DFT results

Task: estimate the r2SCAN+rVV10 with HSE06 band edges result for Ba2ZrS4 (001) grown on Cu3TaSe4 (100).
Answer: valence band offset E_v(Ba2ZrS4) − E_v(Cu3TaSe4) -0.24 eV and conduction band offset E_c(Ba2ZrS4) − E_c(Cu3TaSe4) -1.27 eV

Q: What does r2SCAN+rVV10 give for the InTaO4 (010)/Sb2Te2Se (0001) interface?
A: The ideal work of separation is 0.39 J m⁻², the minimum interfacial distance is 3.08 Å and the interface dipole is 0.38 eV.

Task: estimate the r2SCAN result for Ni3Sn4 on AlSb(110).
Answer: interface energy E_int 0.82 J m⁻²

Q: What does r2SCAN+rVV10 with HSE06 band edges give for ZnAl2S4 (110) grown on LiZnN (110)?
A: The valence band offset E_v(ZnAl2S4) − E_v(LiZnN) is -2.61 eV and the conduction band offset E_c(ZnAl2S4) − E_c(LiZnN) is -1.09 eV.

Task: estimate the r2SCAN result for InAs (110) contacted by WSi2.
Answer: interface energy E_int 1.98 J m⁻²

Task: estimate the r2SCAN result for Si (110) contacted by CrSi, with interfacial Ag.
Answer: interface energy E_int 1.18 J m⁻²

Q: What does r2SCAN+rVV10 give for AlAs (110) grown on InP (110) (remark: this method missed its lab check)?
A: The conduction band offset E_c(AlAs) − E_c(InP) is 0.42 eV.

Q: What does r2SCAN give for Si (110) contacted by NiSi, with interfacial Mg?
A: The interface energy E_int is 1.15 J m⁻².